DFT results

* tetragonal CuSnO2 [P4mm, no. 99], -2.4% (001) biaxial strain: r2SCAN+D3(BJ) calculated band gap 0.00 eV
* hexagonal Zr2PbO3 [P-6m2, no. 187], external pressure of 3 GPa: DFT (PBEsol) calculated band gap 0.00 eV
* HgGeSe2 [Pmn21], +2.4% biaxial strain in the (001) plane: PW91 (remark: doubtful) calculated band gap 0.48 eV
* cubic Cs2NaFeF6 [Fm-3m]: r2SCAN meta-GGA calculated band gap 2.90 eV